Simulation summary

[GGA-PBEsol] SrRu2Ge2 [I4/mmm], r2SCAN structure: resistivity–mean free path product for transport along a, constant-λ approximation = 25.8 ×10⁻¹⁶ Ω m², product of bulk resistivity and electron mean free path for current along c, with constant mean free path = 28.6 ×10⁻¹⁶ Ω m², ρ×λ figure of merit (constant mean free path, from the isotropic average of the conductivity tensor) = 26.7 ×10⁻¹⁶ Ω m²
[GGA-PBEsol] Ru₁₂Sc₂P₇ [P6̄, hexagonal], after r2SCAN structural relaxation: resistivity–mean free path product for transport along a, constant-λ approximation = 50.5 ×10⁻¹⁶ Ω m², product of bulk resistivity and electron mean free path for current along c, with constant mean free path = 13.4 ×10⁻¹⁶ Ω m², ρ×λ figure of merit (constant mean free path, from the isotropic average of the conductivity tensor) = 26.3 ×10⁻¹⁶ Ω m²
[HSE] Rh2P [Fm-3m] (remark: not checked against measurements): ρ₀λ product (constant mean free path approximation) = 9.67 ×10⁻¹⁶ Ω m²
[GGA-PBEsol] PdNiTe [Pnma, orthorhombic], r2SCAN-relaxed structure, b < c < a: resistivity–mean free path product for transport along a, constant-λ approximation = 22.6 ×10⁻¹⁶ Ω m², resistivity–mean free path product for transport along b, constant-λ approximation = 12.3 ×10⁻¹⁶ Ω m², product of bulk resistivity and electron mean free path for current along c, with constant mean free path = 17.8 ×10⁻¹⁶ Ω m², ρ×λ figure of merit (constant mean free path, from the isotropic average of the conductivity tensor) = 16.5 ×10⁻¹⁶ Ω m²
[GGA-PBEsol] Al₂La₂I [P6₃/mmc, hexagonal], after r2SCAN structural relaxation (remark: without dispersion, so weakly bound layers or chains may lie too far apart): resistivity–mean free path product for transport along a, constant-λ approximation = 22.1 ×10⁻¹⁶ Ω m², product of bulk resistivity and electron mean free path for current along c, with constant mean free path = 155 ×10⁻¹⁶ Ω m², ρ×λ figure of merit (constant mean free path, from the isotropic average of the conductivity tensor) = 30.9 ×10⁻¹⁶ Ω m²
[r²SCAN] Hg₂Pt [P4/mmm, tetragonal], after r2SCAN structural relaxation (remark: the lattice has imaginary phonons at 295 K in one or more functionals): resistivity–mean free path product for transport along a, constant-λ approximation = 12.0 ×10⁻¹⁶ Ω m², product of bulk resistivity and electron mean free path for current along c, with constant mean free path = 17.9 ×10⁻¹⁶ Ω m², ρ×λ figure of merit (constant mean free path, from the isotropic average of the conductivity tensor) = 13.5 ×10⁻¹⁶ Ω m²
[r²SCAN] orthorhombic NiTiSi, at the r2SCAN equilibrium geometry, lattice constants ordered b < a < c: resistivity–mean free path product for transport along a, constant-λ approximation = 139 ×10⁻¹⁶ Ω m², resistivity–mean free path product for transport along b, constant-λ approximation = 80.8 ×10⁻¹⁶ Ω m², product of bulk resistivity and electron mean free path for current along c, with constant mean free path = 132 ×10⁻¹⁶ Ω m², ρ×λ figure of merit (constant mean free path, from the isotropic average of the conductivity tensor) = 111 ×10⁻¹⁶ Ω m²
[HSE] Cu₃Mg₂Si [P6₃/mmc, hexagonal], after r2SCAN structural relaxation: resistivity–mean free path product for transport along a, constant-λ approximation = 21.2 ×10⁻¹⁶ Ω m², product of bulk resistivity and electron mean free path for current along c, with constant mean free path = 9.49 ×10⁻¹⁶ Ω m², ρ×λ figure of merit (constant mean free path, from the isotropic average of the conductivity tensor) = 15.0 ×10⁻¹⁶ Ω m²
[r²SCAN + spin-orbit coupling] ZrPd2 [I4/mmm], r2SCAN structure (remark: the lattice has imaginary phonons at 295 K in one or more functionals): resistivity–mean free path product for transport along a, constant-λ approximation = 10.4 ×10⁻¹⁶ Ω m², product of bulk resistivity and electron mean free path for current along c, with constant mean free path = 22.5 ×10⁻¹⁶ Ω m², ρ×λ figure of merit (constant mean free path, from the isotropic average of the conductivity tensor) = 12.7 ×10⁻¹⁶ Ω m²
[RPBE] B2 AlPd (remark: not checked against measurements): ρ₀λ product (constant mean free path approximation) = 8.28 ×10⁻¹⁶ Ω m²
[LAK] Cd₃Y [Fm3̄m, cubic], after r2SCAN structural relaxation: ρ₀λ product (constant mean free path approximation) = 15.6 ×10⁻¹⁶ Ω m²
[r²SCAN + spin-orbit coupling] MnP-type ZrTe [Pnma], r2SCAN structure, axes b < c < a: resistivity–mean free path product for transport along a, constant-λ approximation = 41.9 ×10⁻¹⁶ Ω m², resistivity–mean free path product for transport along b, constant-λ approximation = 33.9 ×10⁻¹⁶ Ω m², product of bulk resistivity and electron mean free path for current along c, with constant mean free path = 58.7 ×10⁻¹⁶ Ω m², ρ×λ figure of merit (constant mean free path, from the isotropic average of the conductivity tensor) = 42.6 ×10⁻¹⁶ Ω m²